Simulation summary

Experiment gives unstrained BiOI (P4/nmm) a smallest direct gap of 1.94 eV (298 K, optical absorption). HSE06@PBE gives tetragonal bismuth(III) oxyiodide in P4/nmm ((001) biaxial strain, ε = +1.6%) a calculated min. direct gap of 2.298 eV.
HSE06@PBE gives ordered GeS0.25Se0.75 in Pm ((001) biaxial strain, ε = -3%) a calculated min. direct gap of 0.994 eV.
rSCAN gives Y2SSe2 in P-6m2 a calculated min. direct gap of 1.947 eV.
HSE06 hybrid DFT predicts that InScYN3 in P3m1 (uniaxial strain ε = -3% along [0001]) has a calculated min. direct gap of 3.196 eV.